[PET-OMAD-S+D3(BJ) (machine-learned potential)] wurtzite InSb [P6_3mc, hexagonal], -1% equibiaxial strain in (0001): min. optical phonon freq. at Γ (imag. as negative) = 28.62 cm⁻¹
[PBE] TiO2-II [Pbcn], -3% biaxial strain in the (010) plane: hole effective mass (harmonic mean over directions) = 1.203 mₑ, strain energy per atom = 21.38 meV atom⁻¹, mean in-plane stress σ∥ (positive = tensile) = -10.62 GPa [measured: unstrained TiO2 (anatase, I41/amd): hole mass 0.8 m_e (298 K)]
[PBE+D3(BJ)] trigonal Al4Te2SeS [P3m1, trigonal], +0.8% equibiaxial strain in (0001): volume = 26.8 Å³/atom
[HSE06] YScAlN3 [Amm2]: computed band-gap energy = 1.49 eV
[PBE] tetragonal HoCo2S4 [P4/nbm, tetragonal]: formation energy from the elements = -1.09 eV per atom
[MACE-MPA-0 (machine-learned potential)] O3-KCrS2: Hill shear modulus = 36.31 GPa, E_Hill = 91.50 GPa, c11 = 124.1 GPa, c12 = 41.88 GPa, c13 = 33.44 GPa, c33 = 108.2 GPa
[rev-vdW-DF2] hexagonal SnMoS4 [P-6m2, hexagonal], -1.2% equibiaxial strain in (0001): strain energy per atom = 4.476 meV atom⁻¹, mean in-plane stress σ∥ (positive = tensile) = -2.893 GPa
[PBEsol] rhombohedral Li2TaNbO6 [R3, rhombohedral], (0001) plane strained biaxially by +2%, remaining dimensions unchanged: hole effective mass (harmonic mean over directions) = 1.973 mₑ
[optB88-vdW] bcc Ag (remark: doubtful): density of states N(E) averaged over approximately EF ± 0.2 eV = 0.283 states/eV per atom
[r²SCAN] orthorhombic Ga3AlP3Sb [Pmm2, orthorhombic]: hole effective mass (harmonic mean over directions) = 0.220 mₑ
[LDA] orthorhombic GeSi2O6 [C222, orthorhombic], uniaxially strained by +2% along [001]: strain energy per atom = 1.349 meV atom⁻¹, axial stress under uniaxial loading (tensile positive) = 1.612 GPa
[LDA] monoclinic GeSi7 [Pm, monoclinic], [010], [100] shear strain component = +3% (remark: doubtful: the gap is so narrow that the bands may be crossed or inverted): computed min. direct gap = 0.232 eV
[PBE] hexagonal PtAg [P6_3/mmc, hexagonal], at the lattice parameters of CoAg: average electron speed at the Fermi level = 9.203 10⁵ m/s
[PBE+D3] ZnPb3O4 [P4mm]: hole effective mass (harmonic mean over directions) = 1.991 mₑ
[r²SCAN] hexagonal Ir4SiGe [P-6m2, hexagonal]: formation energy from the elements = -0.14 eV per atom
[TPSS] Co2HfSi2 [I4/mmm], +2.4% biaxial strain in the (001) plane: density of states N(E) averaged over approximately EF ± 0.2 eV = 0.599 states/eV per atom
[r2SCAN+D3(BJ)] trigonal ZrSnSe4 [P-3m1, trigonal], (0001) plane strained biaxially by +2%, remaining dimensions unchanged: strain energy per atom = 8.594 meV atom⁻¹, mean in-plane stress σ∥ (positive = tensile) = 2.611 GPa
[PBEsol] trigonal BaGeCO [P3m1, trigonal]: lattice constant a = 3.519 Å, lattice parameter c = 6.536 Å, ρ_calc = 5.638 g/cm3, average nearest-neighbour interatomic distance = 2.083 Å
[PBEsol] cubic OsNi2Si [Fm-3m, cubic] (remark: doubtful: the cell is unstable against strain in DFT): c11 = 163.5 GPa, c12 = 319.9 GPa, c44 = 22.62 GPa
[r²SCAN] tetragonal Y3Si6N11 [P4bm, tetragonal]: hole effective mass (harmonic mean over directions) = 1.546 mₑ
[PET-OMat-S (machine-learned potential)] tetragonal NaAgB2S4 [I422, tetragonal]: min. optical phonon freq. at Γ (imag. as negative) = -49.11 cm⁻¹
[r²SCAN] wurtzite GaAs [P63mc], -2.4% biaxial strain in the (0001) plane: strain energy per atom = 15.30 meV atom⁻¹, mean in-plane stress σ∥ (positive = tensile) = -4.683 GPa
[PBE+D3] rhombohedral Al2TeSe [R3m, rhombohedral]: volume = 28.4 Å³/atom
[SevenNet-l3i5 (machine-learned potential)] cubic VNiSi [F-43m, cubic], [001], [110] shear strain component = +1.12%: strain energy per atom = 0.318 meV atom⁻¹, stress in shear = 0.666 GPa